Calculated properties

According to AM05, Pd2NiPtSi2 (Pmm2) (3 + 3 superlattice) has an electronic DOS in a window of about ±0.4 eV centered on the Fermi energy of 0.215 states/eV per atom.
According to SevenNet-l3i5 (machine-learned potential), monoclinic Ca2ZrPbO6 (C2/m, monoclinic) has a V/N of 14.0 A^3/atom.
According to r2SCAN meta-GGA, orthorhombic SnSb (Pmna, orthorhombic) ((2+2) SL) has a mass per unit volume of 7.035 g/cm3, a nearest-neighbor distance averaged over all atoms of 3.080 Å, an average distance d_avg from Sn to the 6 nearest atoms of 3.120 Å and an average distance d_avg from Sb to the 6 nearest atoms of 3.121 Å. Experimentally, SnSb (B1, Fm-3m) has a density of 6.94 g/cm³.
According to GGA-PBEsol, hexagonal GdDyH6 (P-6m2, hexagonal) ((1+1) SL) has a formation energy from the elements of -0.64 eV atom⁻¹.